Computed values

Within DFT (PBEsol), the trigonal FeMn(10-10) surface [P-3m1, no. 164] (6.3 Å film) (remark: doubtful) is found to have a density of states within about 0.2 eV of the Fermi energy of 1.469 states/eV per atom, a spin polarisation in the vicinity of the Fermi level of 4.20 % and a largest atomic spin magnetic moment of 1.760 μB. Within MS-B86bl, MnFe3 [P4/mmm] is found to have a density of states within about 0.2 eV of the Fermi energy of 0.657 states/eV per atom, a mean carrier speed at the Fermi energy of 3.305 10⁵ m/s, a spin polarisation in the vicinity of the Fermi level of 25.94 % and a largest atomic spin magnetic moment of 2.374 μB.